sapphire (aluminum oxide), nitrogen at the oxygen position next to carbon at the oxygen position (NO–CO), charge +2, spin 1/2, about C1 symmetry, nucleus: Al with 5 O at 1.86 to 2.00 Å and 1 N at 1.96 Å, 2.86 Å from the atom with the most spin / r2SCAN on HSE06 geometries (remark: the sign means little, as η is near 1) / aluminum-27 nuclear quadrupole coupling eQV_zz/h -2.85 MHz
amorphous InGaZnO4, Ga atom (neighbours O at 1.82, 1.85, 1.89 and 1.95 Å; nearest metal Ga at 3.03 Å; 2.82 Å from the defect) at interstitial H (charge 0; as H on metal; nearest metals Zn at 1.7 Å, Ga at 2.2 Å, Zn at 2.8 Å, Ga at 2.8 Å and Ga at 3.0 Å) / r2SCAN meta-GGA (remark: a learned potential made the glass; this method's Ga and In couplings were 30 to 70% too small in two measured radicals; the isotropic part lacks core polarization; this form is never the stable one in HSE06) / ⁶⁹Ga Fermi-contact hyperfine constant -46.4 MHz / ⁶⁹Ga principal hyperfine coupling (smallest in magnitude) -44.1 MHz / intermediate-magnitude principal value of the ⁶⁹Ga hyperfine tensor -47.3 MHz / largest-magnitude ⁶⁹Ga A-tensor principal component -47.7 MHz
B-substituted wurtzite Al0.67Sc0.33N (8.33% cation-site substitution), (0001) thin film under +3% biaxial strain, one quasirandom Al28Sc16B4N48 supercell, monodomain state / r2SCAN meta-GGA (remark: not checked against measurements; functionals disagree widely) / piezoelectric tensor element e33 3.22 C/m²
O vacancy near the amorphous Al2O3/amorphous InGaZn4O7 interface, 1.4 Å into the amorphous InGaZn4O7 from interface 2, total charge +2, reaction: H in the O vacancy + H on a nearby anion → the vacancy + H2 / r2SCAN meta-GGA (remark: one path at one site in one model; not checked against measurements) / Ea,fwd 0.89 eV / ETS − EFS 0.35 eV / ΔE_rxn 0.54 eV